Cu2ICl (I-42d), ion: Cu, by: vacancy, directions: 3 / r2SCAN+rVV10 (on a learned potential's structures, which DFT didn't relax again where its forces were small, with any size correction from that potential's own relaxations) / 3D percolation barrier for vacancy-mediated Cu migration: 0.13 eV